SrLa2Cu2O6 [I4/mmm], -2% uniaxial strain along [100] by GGA-PBEsol -> density of states within about 0.4 eV of the Fermi level 0.161 states/eV per atom, energy relative to the unstrained cell 3.933 meV/atom, uniaxial stress, positive in tension -4.787 GPa
Mg10CdCa [#191] by GGA-PBE (remark: doubtful) -> density of states within about 0.4 eV of the Fermi level 0.511 states/eV per atom
Ti6Ni7Ga16 [Fm-3m], at 6 GPa by GGA-PBEsol -> density of states within about 0.4 eV of the Fermi level 0.438 states/eV per atom
Ru5Ni [P-3m1] by GGA-PBEsol -> density of states within about 0.4 eV of the Fermi level 0.964 states/eV per atom